DFT results

r2SCAN+rVV10 with HSE06 band edges run on YPO4(100) (zircon structure)/Ni(111) interface finished: ΦBn = 3.73 eV
r2SCAN+rVV10 run on Pm-3m ZrRh3(111) on C2/c Ta2O5(100) (remark: this method failed a lab check: work of separation) finished: work of separation (WoS) = 1.92 J/m²
r2SCAN+rVV10 with HSE06 band edges run on rhombohedral La4Ti3O12(0001) contacted by tetragonal MoO2(100) (remark: this method failed a lab check: a barrier's change between two metals on one substrate) finished: ΦBn = 3.74 eV, ΦBp = 0.76 eV
r2SCAN+rVV10 run on trigonal Pr2O2Se(01-11)/tetragonal AgLaOS(103) finished: work of separation (WoS) = 1.04 J/m², shortest interatomic distance across the interface = 2.39 angstrom, interface dipole = 0.01 eV
r2SCAN run on Se_Si substitutional impurity at the NiSi2(111)∥Si(111) interface, type-A orientation, 1.95 x 10^14 cm^-2 (remark: a lone dopant may differ; an idealized interface; this method failed its lab check) finished: E(Si site, interior of Si) − E(main interface site) = 0.95 eV, energy for Si-site substitution in the sixth atomic plane of Si with respect to the main interfacial site = 0.90 eV, E_rel (substitutional, Si atomic layer 3, main interface site = 0) = 0.73 eV, energy for Si-site substitution in the second atomic layer of Si with respect to the main interfacial site = 0.46 eV, substitutional impurity energy in the first atomic plane of silicon, referenced to the principal interfacial site = 0.38 eV, relative energy when substituting for Si in the first NiSi2 atomic layer (main interface site = 0) = 0.00 eV
r2SCAN+rVV10 run on orthorhombic Cu3Sn(100)/orthorhombic ScAlN2(010) [wurtzite (10-10)] (remark: this method failed a lab check: work of separation) finished: work of separation (WoS) = 1.79 J/m²
a dielectric-dependent hybrid+SOC run on β-Ga2O3/β-Al1.25In0.25Ga0.5O3 on β-Al1.25In0.25Ga0.5O3(010) (remark: this method failed a lab check: barrier for holes) finished: band offset VBM(first layer) − VBM(second layer) = 0.133 eV
r2SCAN+rVV10 run on orthorhombic NiSi(001)/cubic NaCl(100) (remark: this method failed a lab check: work of separation) finished: work of separation (WoS) = 0.35 J/m²